Compound & Symmetry & Case & Functional & Result \\
\hline
PbMnBr4 & P2/m & sheet, 1 layer & rVV10 & electron affinity 4.5 eV \\
Tl$_{2}$CuAgCl$_{6}$ (100) & I4/mmm & 10.3 Å film & LDA & work function 6.7 eV \\
Pt2Se3Te & P2/m & As substituting for Te, 1 in 4 & HSE & DOS within ~0.4 eV of E$_{F}$ 0.139 states/eV per atom \\
CaMgBi & I4/mmm & (100) surface, 9.0 Å film & r²SCAN & DOS within ~0.2 eV of E$_{F}$ 0.321 states/eV per atom \\